Calculations on W(Ga) in zinc-blende GaAs (space group #216) (site fraction 1/16) with HSE (remark: doubtful: it includes the strain energy of another functional's geometry) yield a substitutional energy of 4.0 eV.

Calculations on Al(Cd) (site 5 of 5) in Cd5 S7 Zn2 (space group #1) (site fraction 1/10) with PET-OMat-S (machine-learned potential) yield a substitutional energy of -0.4 eV.